HSE06 on r²SCAN+rVV10 geometries gives wurtzite Al₀.₆₇Sc₀.₃₃N alloyed with Ga at 8.33% of the cation sites ((0001) film at -3% biaxial strain, one quasi-random Al28Sc16Ga4N48 cell, uniform polarization reversal through the layered hexagonal structure) a calculated energy gap (at the transition state) of 2.9 eV.
HSE06 on r²SCAN+rVV10 geometries gives polar orthorhombic (Pca21) HfO2 with Mg on 3.12% of the cation sites and compensating vacancies on 1.56% of the O sites ((001) film at 0% biaxial strain, one quasi-random Hf31MgO63 cell, uniform polarization reversal with oxygen crossing the cation planes, through Pbcm) a calculated energy gap (at the transition state) of 5.1 eV.
HSE06 on r²SCAN+rVV10 geometries predicts that polar orthorhombic (Pca21) Hf0.5Zr0.5O2 with Ca on 3.12% of the cation sites and compensating vacancies on 1.56% of the O sites ((111) film at 0% biaxial strain, one quasi-random Zr16Hf15CaO63 cell, uniform polarization reversal with oxygen crossing the cation planes, through Pbcm) has a calculated energy gap (at the transition state) of 4.9 eV.
HSE06 on r²SCAN+rVV10 geometries gives rutile TiO2 with 1 Zr for Ti in 8 formula units ((110) film at 0% biaxial strain, space group C2/m) (remark: not checked against measurements; for one orientation of the dopants) a calculated energy gap of 3.5 eV.
HSE06 on r²SCAN+rVV10 geometries predicts that the non-polar Pbcn phase of HfO₂ with 6.25% of the cations replaced by Y and 1.56% of the O sites vacant for charge compensation (stress-free, one quasi-random Hf30Y2O63 cell) (remark: not checked against measurements) has a calculated energy gap (counting any defect levels) of 5.0 eV.
LDA gives (Al,Ti):ZrO₂, tetragonal P42/nmc, 12.5% Al plus 6.25% Ti cation-site substitution with compensating vacancies on 3.12% of O sites (stress-free, one quasi-random Zr26Al4Ti2O62 cell) (remark: not checked against measurements) a calculated energy gap (counting any defect levels) of 3.2 eV.
HSE06 on r²SCAN+rVV10 geometries gives wz-AlN:Mg,Hf with 25% Mg and 25% Hf as percentages of all cation sites (stress-free, one quasi-random Al24Mg12Hf12N48 cell, lowest unconstrained path found for polarization reversal in 48 formula units) a calculated energy gap (at the transition state) of 2.3 eV.
HSE06 on r²SCAN+rVV10 geometries predicts that the polar o-phase of ZrO₂ (Pca2_1) with Sn substituting 3.12% of the cations and 1.56% of the O sites left vacant without charge compensation (stress-free, one quasi-random Zr31SnO63 cell, uniform polarization reversal with the polar and spacer layers swapping roles) has a calculated energy gap (at the transition state) of 3.7 eV.
HSE06 on r²SCAN+rVV10 geometries predicts that the H-WSTe/WSe₂ van der Waals bilayer with AbA CbC stacking (Janus monolayer on top, ordered Te-W-S upward) (sites lettered from the bottom, anions in capitals, strained to a common lattice) (remark: not checked against measurements) has a calculated energy gap of 1.2 eV.
HSE06 on r²SCAN+rVV10 geometries gives an anatase cell of 8 TiO₂ units in which lutetium replaces 2 of the titanium atoms and 1 oxygen atom is missing (lowest arrangement found, stress-free, space group P1) (remark: not checked against measurements; the anatase cell is probably only metastable; the anatase cell is partly reconstructed; 4f levels left out) a calculated energy gap of 4.5 eV.
HSE06 on r²SCAN+rVV10 geometries predicts that Sn-alloyed polar Pca2₁ HfO₂ with Sn on 12.5% of cation sites (stress-free, one quasi-random Hf28Sn4O64 cell, uniform polarization reversal through the tetragonal structure) (remark: the tetragonal structure is no minimum here, so the path may pass by others) has a calculated energy gap (at the transition state) of 5.4 eV.
r²SCAN+rVV10 gives t-phase Hf₀.₅Zr₀.₅O₂ (P42/nmc) with 12.5% Sc (cation-site basis) and 3.12% compensating O vacancies (O-site basis) (clamped to the polar phase's (111) plane at +2% biaxial strain, in its own lowest orientation, one quasi-random Hf14Zr14Sc4O62 cell) (remark: not checked against measurements; the tetragonal cell is distorted, and is tetragonal only on average) a calculated energy gap (counting any defect levels) of 4.5 eV.
r²SCAN gives AlN with dual cation substitution by Ca (8.33%) and Si (8.33%) in the layered-hexagonal (h-BN-type) phase, layers held planar (stress-free, one quasi-random Al40Ca4Si4N48 cell) (remark: the same calculation in HSE06 missed its lab check) a calculated energy gap (counting any defect levels) of 3.5 eV.
PBEsol predicts that wurtzite GaN alloyed with La at 25% of the cation sites (stress-free, one quasi-random Ga36La12N48 cell) (remark: the same calculation in HSE06 missed its lab check) has a calculated energy gap (counting any defect levels) of 1.2 eV.
HSE06 on r²SCAN+rVV10 geometries gives rutile TiO₂ codoped with 1 Ta_Ti and 1 N_O per 8 f.u. (lowest arrangement found, stress-free, space group Cm) (remark: not checked against measurements) a calculated energy gap of 3.2 eV.
HSE06 on r²SCAN+rVV10 geometries predicts that polar orthorhombic (Pca21) Hf0.5Zr0.5O2 with Ce on 6.25% of the cation sites ((001) film at -3% biaxial strain, one quasi-random Hf15Zr15Ce2O64 cell, uniform polarization reversal with the polar and spacer layers swapping roles) has a calculated energy gap (at the transition state) of 4.2 eV.